Calculated properties

According to HSE, a Cu_Ti center in anatase (TiO₂) (charge +2, spin 5/2, about Cs symmetry, nucleus: Cu with 6 O at 1.93 to 2.01 Å, part of the defect and with the most spin) (remark: not checked against measurements; a lower, rearranged state exists) has a ⁶³Cu quadrupole coupling constant C_Q of -11.0 MHz and an EFG asymmetry parameter η of 0.09.
According to PBEsol on HSE06 geometries, the Cu_Zn–V_Zn complex in wurtzite ZnO (charge 0, spin 3/2, about C1 symmetry, nucleus: Cu with 4 O at 1.82 to 1.94 Å, part of the defect and with the most spin) (remark: not checked against measurements; another electronic state than HSE06's; sensitive to the k-mesh; rough, as it's sensitive to the k-mesh) has a ⁶³Cu quadrupole coupling constant C_Q of -34.3 MHz.